With DFT-HSE06, we obtain for tetragonal Ca$_{2}$GaNbO$_{6}$ (calcium gallium niobium oxide) [No. 87] a calculated band gap of 5.3 eV. With DFT-PBEsol, we obtain for rhombohedral CuBa$_{2}$O$_{2}$F [No. 166] a bulk modulus of 50 GPa. With DFT-PBEsol, we obtain for rhombohedral RbPrSe$_{2}$ (rubidium praseodymium selenide) [No. 166] (at p = 1.5 GPa) (remark: doubtful) a density of states within about 0.2 eV of the Fermi level of 2.126 states/eV per atom. With MACE-MPA-0 (machine-learned potential), we obtain for tetragonal Cu$_{2}$CaGeS$_{4}$ [No. 121] a bulk modulus of 56 GPa. With GAM, we obtain for orthorhombic Ga$_{4}$Sb$_{4}$P$_{5}$As$_{3}$ [No. 25] (remark: doubtful: it relaxed to a cell whose proportions differ from the given one's by over 8%) a density of states within about 0.4 eV of the Fermi level of 0.369 states/eV per atom. Calculations on tetragonal tantalum phosphide [No. 109] (+2% axial strain in the [001] direction) with DFT-PBEsol yield an energy relative to the unstrained cell of 4.102 meV/atom and a uniaxial stress, positive in tension of 4.155 GPa. Calculations on C18H8N4O2 [C2/m] (at 2 GPa) with DFT (LDA) yield a hole mass (harmonic mean over directions) of 1.498 m_e. With DFT-r2SCAN, we obtain for cubic tungsten phosphide [No. 225] a density of states within about 0.2 eV of the Fermi level of 0.975 states/eV per atom, a mean Fermi velocity of 5.832 10⁵ m/s and an energy relative to the Pnma structure of 827.3 meV/atom. Calculations on trigonal W$_{3}$NbS$_{3}$Se$_{5}$ [No. 156] (at p = 2 GPa) with rev-vdW-DF2 yield a volume of 19 Å³/atom. With DFT-r2SCAN, we obtain for tetragonal Co$_{5}$Ga$_{4}$Al intermetallic [No. 123] (-1.5% axial strain in the [110] direction) a mean transverse strain of 0.449 %. Calculations on tetragonal Tl$_{2}$GaAl$_{2}$N$_{5}$ (thallium gallium aluminum nitride) [No. 119] with PET-OMat-S+D3(BJ) (machine-learned potential) yield a shear modulus (Hill average) of 58.24 GPa, a Young's modulus (Hill average) of 154.5 GPa, an elastic constant C11 of 262.8 GPa, an elastic constant C12 of 57.46 GPa, an elastic constant C13 of 123.0 GPa and an elastic constant C33 of 201.6 GPa. With rev-vdW-DF2, we obtain for Y3Co7Ni2 [R-3m] a magnetic moment of 0.6 μB/atom. With DFT-r2SCAN, we obtain for rhombohedral SnGe$_{4}$ (tin germanide) [No. 166] a formation energy of 0.1 eV/atom. Calculations on tetragonal Hf$_{5}$Mn$_{4}$Ru intermetallic [No. 123] with DFT-PBEsol yield a largest spin moment on one atom of 0.848 μB. Calculations on monoclinic SnHgSTe [No. 10] with DFT-r2SCAN yield a mean distance from the Hg site to its 6 nearest neighbours of 2.973 Å. Calculations on C4H6N2Se4 [P-1] (at 1 GPa) with r2SCAN+D3(BJ) (remark: doubtful) yield an electron effective mass of 1.13 m_e.